PBEsol on HSE06 geometries gives N_O-Vac_Al in theta-Al2O3 (charge 0, spin 1, on the Al site with 4 O at a mean 1.77 Å and the O site with 3 Al at a mean 1.83 Å, about Cs symmetry, nucleus: O with 4 Al at 1.79 to 2.02 Å, 3.2 Å from the atom with the most spin) an isotropic ¹⁷O hyperfine constant A_iso of -7.04 MHz, an axial component of the ¹⁷O hyperfine tensor, (A∥ − A_iso)/2 of -1.31 MHz, a ¹⁷O nuclear quadrupole coupling e²Qq/h of 0.77 MHz and a N↑ − N↓ in the atom's Voronoi cell of 0.017 electrons. PBEsol on HSE06 geometries predicts that Si_Hf-Ti_Hf in monoclinic HfO2 (P21/c) (charge -1, spin 1/2, about C1 symmetry, nucleus: O with 1 Ti at 2.12 Å and 3 Hf at 2.13 to 2.21 Å, 2.12 Å from the atom with the most spin) has an isotropic ¹⁷O hyperfine constant A_iso of 3.50 MHz, an axial component of the ¹⁷O hyperfine tensor, (A∥ − A_iso)/2 of -2.65 MHz, a ¹⁷O nuclear quadrupole coupling e²Qq/h of -0.87 MHz and a N↑ − N↓ in the atom's Voronoi cell of 0.021 electrons. PBEsol on HSE06 geometries gives N_O-Ti_Zr in monoclinic ZrO2 (P21/c) (charge 0, spin 1/2, on the O site with 3 Zr at a mean 2.09 Å, about C1 symmetry, nucleus: O with 3 Zr at 2.03 to 2.18 Å, 2.82 Å from the atom with the most spin) (remark: this charge is never the stable one) an isotropic ¹⁷O hyperfine constant A_iso of -7.40 MHz, an axial component of the ¹⁷O hyperfine tensor, (A∥ − A_iso)/2 of -6.23 MHz and a N↑ − N↓ in the atom's Voronoi cell of 0.039 electrons.